{"compound": "WNiB", "space_group": "Pnma, no. 62", "system": "(112)-oriented surface, no spin", "method": "r2SCAN", "specific surface energy [J/m^2]": 3.12}